Calculations on AlAs₂Ga₄InP₄ (space group Cm) (-2% biaxial strain in the (100) plane) with GFN1-xTB (tight binding) yield an energy difference ΔE with respect to the unstrained lattice of 8.391 meV atom⁻¹ and an average in-plane stress (σxx + σyy)/2 (tensile > 0) of -3.027 GPa.